DFT (r2SCAN) predicts that 121Sb Mössbauer spectroscopy of cubic rhodium triantimonide in Im-3 has a δ(Sb) relative to InSb of -0.50 mm/s, a Sb Mössbauer quadrupole coupling constant e²qQ of 7.24 mm/s, a zz component of the Sb electric-field-gradient tensor in its principal axis system of -16.5 ×10²¹ V/m² and a Sb-site field-gradient asymmetry parameter of 0.67.
r²SCAN+rVV10 gives BeSnCl4 in Pmn21 a mean net atomic charge of Be from Bader analysis of 1.72 e, a mean net atomic charge of Sn from Bader analysis of 1.38 e and a mean net atomic charge of Cl from Bader analysis of -0.78 e.
r²SCAN+U gives monoclinic Na3Cu(AsO4)(CO3) in P21/m a calculated Eg of 2.37 eV.
DFT (r2SCAN) gives CsNaOsO4 in I-4 an electron eff. mass (ab plane) of 6.1 m_e and a conduction-band effective mass along c of 9.6 m_e.
r²SCAN+U+rVV10 predicts that KCaMnCl5 in C2/c has a valence band effective density of states Nv at 300 K of 5.3e+19 cm^-3, a valence-band separation Ev1 − Ev2 within the VBM spin channel of 0.06 eV and an E_VBM − E_VBM(opposite spin) of 0.69 eV.
DFT (r2SCAN) predicts that orthorhombic TaRu2 in Pnma has a Ta 5d PDOS per atom integrated over occupied states of 3.7, a mean energy of the filled tantalum 5d states measured from the Fermi level of -3.11 eV, a Ru 4d PDOS per atom integrated over occupied states of 7.3 and a mean energy of the filled ruthenium 4d states measured from the Fermi level of -2.70 eV.
r²SCAN+rVV10 predicts that α-Tl2Te2O5 has a distance between the nearest tellurium and oxygen atoms of 1.88 angstrom and a distance between the nearest thallium and oxygen atoms of 2.54 angstrom.
r²SCAN+U gives monoclinic FeCrO4F in C2/c an elastic stiffness constant C11 of 176 GPa, an elastic stiffness constant C12 of 24.7 GPa, an elastic stiffness constant C13 of 61.3 GPa, an elastic stiffness constant C22 of 36.1 GPa, an elastic stiffness constant C23 of 6.6 GPa and an elastic stiffness constant C33 of 127 GPa.
DFT (r2SCAN) gives tetragonal Nb3Mo2Pd in P4/mmm a mean net atomic charge of Nb from Bader analysis of 0.75 e, a mean net atomic charge of Mo from Bader analysis of -0.56 e and a mean net atomic charge of Pd from Bader analysis of -1.14 e.
hybrid DFT (HSE06) gives cubic CrSbS in P213 a calculated minimum direct band gap of 1.70 eV and a calculated electronic band gap Eg with SOC included of 1.08 eV.
DFT (r2SCAN) gives orthorhombic VPd5Cu2 in Pbam a DOS at the Fermi level of 0.58 per eV per atom.
r²SCAN+rVV10 gives C19H17BrO2 in P21 a hole mass along the a-axis of 16 m_e.
DFT (r2SCAN) gives LaMg11Ni in C2/m a DOS at the Fermi level of 0.51 per eV per atom.
DFT (r2SCAN) gives Mg6HgPb2 in P-62m a distance between the nearest magnesium and mercury atoms of 2.80 angstrom and a distance between the nearest magnesium and lead atoms of 2.99 angstrom.
DFT (r2SCAN) predicts that tetragonal MgTiAu4 in P4/mmm has a volume of 17.2 Å^3/atom.
r²SCAN + SOC gives monoclinic NaLiHgTe2 in C2/m a r²SCAN bandgap including SOC of 0.72 eV.